Simulation summary

HSE06 with spin-orbit coupling where it matters, at 300 K run on MgIn₂P₄ in I4̄2d, #122 finished: valence-band DOS effective mass md* from HSE06 = 3.42 m₀
revTPSS run on ScHfAu₂ in Fm3̄m, #225 finished: average volume per atom = 19 Å³/atom
r²SCAN run on SnAsTe₃ in P2₁/m, #11 finished: volumetric mass density = 5.94 g/cm^3, E_hull (compound itself excluded from the hull) = 35 meV/atom, cohesive energy Ec = 2.66 eV per atom, density of states at the Fermi level = 0.39 per eV per atom
Boltzmann equation in r2SCAN run on Mg₂ZnN₂ in P6₃/mmc, #194, temperature: 300, grain: 20 finished: BTE-calculated mean phonon thermal conductivity κph at room temperature using the r²SCAN functional = 14.96 W/(m·K), κ_lat along the lowest-conductivity axis (T = 300 K, BTE, r²SCAN) = 11.31 W/(m·K), lattice thermal conductivity anisotropy ratio κ_max/κ_min at room temperature (BTE, r2SCAN) = 1.48, average phonon broadening relative to mode frequency at room temperature from the BTE with the r2SCAN functional = 1.34 %, Wigner coherence term as a fraction of the total lattice thermal conductivity at room temperature (r2SCAN, Boltzmann transport) = 1.46 %, direction-averaged κL (r2SCAN, 300 K, 20 nm grains) = 6 W/(m·K)